Calculated properties

DFT-PBEsol run on AuPt (R-3m, rhombohedral), Au_{Pt}×, Au-rich case, periodic cell with 32 atoms finished: formation energy E_f = 0.1 eV
PET-OMAD-S (machine-learned potential) run on AgLaSb2 (P4/nmm, tetragonal), V_{La}×, 32-site supercell, all Δμ = 0 relative to the elemental phases finished: formation energy E_f = 4.1 eV
MACE-MPA-0 (machine-learned potential) run on SeZn (I-4m2, tetragonal), O_{i}×, Se-rich chemical potentials, 32 atoms per supercell, biaxial ε∥ = +1.2% in (001) finished: formation energy E_f = 0.0 eV
PET-OMAD-S (machine-learned potential) run on In8S6SeTe (Cm, monoclinic), V_{In}× (site 3 of 6), 32-site supercell, all Δμ = 0 relative to the elemental phases (remark: doubtful: it relaxed to a cell whose proportions differ from the given one's by over 8%) finished: formation energy E_f = 2.8 eV